First-principles data

r²SCAN predicts that Ag interstitial migration in orthorhombic nickel monosilicide (NiSi) (Pnma, no. 62) (short axis b, intermediate axis a, long axis c) (remark: not checked against measurements) has a migration energy along [010] of 2.24 eV, a migration energy in the (100) plane of 2.46 eV, a migration energy for three-dimensional diffusion of 2.52 eV and a transition-state solution energy of Ag, highest saddle, vs. elemental bulk Ag of 5.07 eV.
DD-PBE0 on HSE06 geometries gives the Al vacancy in θ-aluminium oxide (charge -2, spin 1/2, on the Al site with 4 O at a mean 1.77 Å, about Cs symmetry, nucleus: Al with 4 O at 1.75 to 1.80 Å, 3.13 Å from the atom with the most spin, mean of 2 alike) an e²qQ/h of ²⁷Al of 5.75 MHz and a spin density integrated over the atom's Voronoi cell of -0.001 electrons.
CCSD(T)//PBE0-D3(BJ) gives the gas-phase reaction Fe(CO)4(PEt3) → Fe(CO)4 + PEt3 (remark: a ground state's spin is unsure; a large T1 diagnostic) a BDE at 298 K of 253.7 kJ/mol.
r2SCAN+rVV10 gives monoclinic ZrO₂, space group P21/c, doped with strontium (6.25% of cation sites) and containing 3.12% compensating oxygen vacancies (film constrained in plane to the (001) net of the polar phase, biaxially strained by 0%, own lowest-energy orientation, alloy modeled by one Zr₃₀Sr₂O₆₂ SQS) (remark: not checked against measurements) a calculated band-gap energy (counting any defect levels) of 3.73 eV.
optB88-vdW//rev-vdW-DF2 gives dissociation of adsorbed SiH₂I₂ into adsorbed SiHI₂ and an adsorbed H atom on Si-terminated MnP-type RhSi(011) (axes b < a < c) (remark: not checked against measurements) a ΔE of reaction with adsorbates at infinite separation of -1.31 eV.
r2SCAN-D4//ωB97X-D3(BJ) predicts that the gas-phase dissociation GeHMe2Cl → GeHMe2 + Cl (remark: not checked against measurements) has a bond dissociation energy (BDE) at 0 K of 4.33 eV.
r2SCAN on r2SCAN+rVV10 geometries predicts that one Kr atom in porous organosilicate glass (SiCOH) with two methyl groups to three Si (modelled as Si27C18O45H54) (remark: not checked against measurements; the glass is a bond-switching model; in some cells what the saddle joins is unconfirmed, or a lower path may be missing, or the top is approximate, as no saddle converged) has a median of E_TS − E_gas for permeation over 5 cells (TS: highest point of the easiest path through the glass, gas: free-gas reference state) of 0.05 eV and a median diffusion activation energy E_D (5 cells, maximum along the most favourable pathway through the glass, measured from the most stable site) of 0.10 eV.
HSE predicts that tetragonal (P42/nmc) ZrO2 with Gd on 6.25% of the cation sites, Si on 3.12% of the cation sites and compensating vacancies on 1.56% of the O sites (stress-free, one quasi-random Zr29Gd2SiO63 cell) (remark: not checked against measurements) has a smallest pseudocubic lattice constant of 5.097 Å, an intermediate edge length of the pseudocubic cell of 5.097 Å and a longest pseudocubic lattice parameter of 5.176 Å.
PBEsol + dilute-defect thermodynamics with r2SCAN vibrations gives a Ti interstitial in orthorhombic titanium monosilicide (TiSi) (Pnma, no. 62) ((Ti-Ti)_Ti split interstitial, lowest-energy form found) (remark: not checked against measurements) a log10 of the equilibrium defect site fraction (per lattice site) at 400 °C, on-stoichiometry of -40.0, a log₁₀ of the thermal-equilibrium defect concentration per lattice site at 400 °C for an 0.2 at.% Si excess of -50.0 and a log₁₀ of the thermal-equilibrium defect concentration per lattice site at 400 °C for an 0.2 at.% Ti excess of -29.7.
HSE gives W incorporated on the Hf sublattice in monoclinic hafnium dioxide (P2₁/c, no. 14) a closest tungsten–oxygen distance, charge state -1 of 2.04 Å, a displacement of W from the lattice site in charge state -1 of 0.11 Å, a closest tungsten–oxygen distance, charge state -2 of 2.03 Å and a displacement of W from the lattice site in charge state -2 of 0.47 Å.
HSE06-D3(BJ) on r2SCAN+rVV10 geometries gives a bilayer of α-In2Se3-type Ga2Se3 (fourfold side down) on α-In2Se3-type Ga2Se3 (fourfold side up) in AcBbA AcCbA stacking (stacking listed bottom to top, anions in uppercase) (remark: not checked against measurements; sensitive to the layer spacing, which this method didn't relax) an energy relative to AcBbA BaAcB stacking of 111.27 meV per unit cell.
HSE gives H_i point defect near the interface of a-SiO₂ on a-InGaZnO₄ (depth of 4.0 Å in amorphous InGaZnO₄ from interface 2, 1 O neighbor(s) in charge state +1, 1 Ga neighbor(s) in charge state -1, E_F = E_VBM of a-InGaZnO₄, referenced to molecular H₂) (remark: one site in one model; its depth differs with its charge; not checked against measurements) an E_form(q = +1) of -3.26 eV.
HSE06 on r2SCAN+rVV10 geometries gives wurtzite ZnO containing 41.7 at.% cadmium relative to total cations (no applied stress, one quasirandom Zn₂₈Cd₂₀O₄₈ supercell, lowest-energy route found for polarity inversion of 48 f.u., path unconstrained) (remark: not checked against measurements) a transition-state energy for polarization switching, relative to the initial polar state of 47.3 meV per formula unit.
optB88-vdW//rev-vdW-DF2 predicts that the reaction Ti(CH3CH(CH3)O)* + H* → Ti* + CH3CH(CH3)OH* on Al-terminated Al3Ti(110) (remark: this method puts whole depositions too far uphill) has a ΔE of reaction with adsorbates at infinite separation of 1.56 eV.
r2SCAN+rVV10//rev-vdW-DF2 gives Hf(NH₂)Cl₂ adsorbed on the Hf/N termination of HfN(100) (remark: the same calculation in rev-vdW-DF2 missed its lab check) an energy of formation from Hf(s), HCl(g), NH₃(g) and H₂(g) of -6.51 eV.
HSE06 on r2SCAN+rVV10 geometries predicts that zinc blende GaN with Sc on 25% of the cation sites (stress-free, one quasi-random Ga36Sc12N48 cell) (remark: not checked against measurements) has an energy relative to the wurtzite phase of 40.6 meV per formula unit.